{"formula": "(010)-oriented CdHg₃MgTe₅ surface", "sg": "Imm2, No. 44", "case": "9.2 Å film", "xc": "MS1", "E_vac − E_CBM [eV]": 4.18}
{"formula": "AlZnZr₂", "case": "(100) surface slab, about 11 Å thick ({110} on the underlying tetragonal axes), with Ga for the outermost Al", "xc": "AM05", "work function Φ [eV]": 3.19}
{"formula": "(10-10)-oriented Al₃Ca₃Sn₂Zn surface", "sg": "P-62m, No. 189", "case": "12.6 Å film", "xc": "DFT (r2SCAN)", "avg. NN distance rNN [Å]": 2.873, "film thickness measured between the outermost atomic centers [Å]": 11.40, "minimum interatomic distance [Å]": 2.763}
{"formula": "Bi₃Yb₄", "sg": "I-43d, No. 220", "case": "neutral ytterbium on the bismuth site, 28-atom cell, Yb-rich", "xc": "DFT (PBEsol)", "remark": "doubtful", "formation energy E_f [eV]": 1.10}